Calculated properties

Calculations on TaWS4 (space group Pm) with r2SCAN+rVV10 yield an elastic constant (C11) of 234 GPa, an elastic constant (C12) of 60.5 GPa, an elastic constant (C13) of 8.6 GPa, an elastic constant (C22) of 236 GPa, an elastic constant (C23) of 8.4 GPa and an elastic constant (C33) of 52.9 GPa.